formula & space group & system & theory & remark & result & measured \\
\hline
CrHf4N5 & R-3m & (10-17) surface & r2SCAN meta-GGA & - & surface energy 1.77 J/m2 & - \\
TmNiC$_{2}$ & No. 38 & (111) facet, NSP calculation & r2SCAN meta-GGA & - & surface energy 1.60 J/m2 & - \\
Ca$_{8}$La$_{8}$Mn$_{7}$Fe$_{8}$RhO$_{48}$ & No. 1 & - & r2SCAN+U & - & largest atomic moment 3.92 μB; magnetisation 0.79 T; lead of parallel spins over the best other order 2 meV per magnetic atom & - \\
WMoO$_{4}$ & No. 65 & - & r2SCAN+U & - & density 8.07 g/cm³ & - \\
Al$_{2}$GeTe & No. 122 & (101) facet & r2SCAN meta-GGA & may be polar & surface energy 0.79 J/m2 & - \\
MgNb$_{4}$O$_{10}$ & No. 1 & - & HSE06 hybrid DFT & - & calculated least direct gap 1.32 eV; calculated band gap with spin-orbit coupling 1.25 eV & - \\
Mg$_{4}$ZnSe$_{5}$ & No. 160 & Pb dopant on a Se site & the study of a defect (r2SCAN+rVV10, against HSE06's band edges) & - & defect's formation energy in mid-gap, under the growth that favours it 3.40 eV & - \\
Pt$_{4}$AlGe$_{3}$ & No. 6 & - & r2SCAN meta-GGA & - & bulk modulus 165 GPa & - \\
Ti$_{2}$V$_{4}$O$_{9}$ & No. 165 & - & r2SCAN+U+rVV10 & - & net moment 0.00 μB/atom & - \\
KLiF$_{2}$ & No. 15 & - & r2SCAN+rVV10 & - & energy of formation -3.05 eV/atom & - \\
YRuSi2 & P21/m & - & DFT (PBEsol) & - & bulk modulus 142 GPa & - \\
titanium(IV) selenide & No. 166 & - & r2SCAN+rVV10 & - & density 4.70 g/cm³; energy above competing phases 30 meV/atom; cohesive energy 4.71 eV/atom; states at Fermi level 0.18 per eV per atom & TiSe2 (P-3m1): cohesive energy = 4.49 eV per atom (heats of formation); TiSe2 (hexagonal, P-3m1): density = 5.26 g/cm³ \\
La4PtO8 & C2/m & (31-1) surface & r2SCAN+U+rVV10 & - & surface energy 1.27 J/m2 & - \\
ZnInGaSe$_{4}$ & No. 82 & - & the study of doping limits (r2SCAN+rVV10, against HSE06's band edges) & - & n-type doping limit below the conduction-band bottom 0.28 eV; p-type doping limit above the valence-band top 0.68 eV & - \\
CdAlSbS & No. 160 & - & r2SCAN+rVV10 & - & density 4.51 g/cm³; energy above competing phases 37 meV/atom; cohesive energy 3.28 eV/atom & - \\
GdHg$_{2}$Sn & No. 225 & - & r2SCAN meta-GGA & - & density 11.36 g/cm³; energy above competing phases 112 meV/atom; cohesive energy 2.38 eV/atom; states at Fermi level 0.49 per eV per atom & - \\
Ba$_{24}$TiSi$_{7}$O$_{40}$ & No. 119 & - & Slack's formula on r2SCAN's elastic constants & - & lattice thermal conductivity at 300 K by Slack's formula 1.2 W/(m K) & - \\
K$_{2}$Ir$_{3}$O$_{8}$ & No. 12 & - & r2SCAN meta-GGA & - & net moment 0.00 μB/atom & - \\
BaPbOTe & Pnma & - & r2SCAN+rVV10 & - & volume 28.8 Å³/atom & - \\
HfTi$_{6}$Sn$_{4}$ & No. 194 & - & r2SCAN meta-GGA & - & shear modulus 67 GPa; Young's modulus 167 GPa & - \\
TiPd2Cu & I4/mmm & - & r2SCAN meta-GGA & - & bulk modulus 186 GPa & - \\
V3CrC & C2/m & (100) surface, no spin & r2SCAN meta-GGA & - & surface energy 2.74 J/m2 & - \\
Ti$_{4}$ZnGe$_{7}$ & No. 119 & (116) facet & DFT-LDA & - & work function 4.54 eV & - \\
KSn$_{3}$Te$_{4}$ & No. 65 & (221) facet & r2SCAN+rVV10 & - & surface energy 0.31 J/m2 & - \\